PBEsol run on As1 Au1 Te1 (Pnma), (010) surface, 9.0 Å film finished: surface energy = 0.24 J/m²
HSE06 run on Ba1 N6 (P2_1/m), Ge_N (site 5 of 6), 1 in 48 finished: theoretical widest gap near the Fermi level = 2.212 eV, theoretical gap between filled and empty levels = 2.212 eV, net spin moment of the cell = 1 μB, largest spin moment on one atom = 0.644 μB
PBEsol run on Cd1 Hg2 S3 (I-4m2), (100) surface, 4.1 Å film finished: surface energy = 0.25 J/m²
rVV10 run on Cu1 Ge1 O3 (C2/m), atomically thin sheet, 2 layers (remark: not the ground state) finished: cleavage energy = 0.52 J/m²
HSE06+D3(BJ) run on Mo2 Se3 Te1 (Pm), atomically thin sheet, 1 layer (remark: doubtful: it includes the strain energy of another functional's geometry) finished: energy of formation = -0.39 eV per atom
r2SCAN run on U2PN2 (P-3m1), (10-11) surface, 8.7 Å film finished: theoretical band gap = 0.00 eV
BLYP+D3 run on Sb4Se3 (R-3m) finished: theoretical gap between filled and empty levels = 0.098 eV
LDA run on Si1 Ti1, (010)-oriented film, about 8 Å thick finished: density of states within about 0.2 eV of the Fermi level = 0.868 states/eV per atom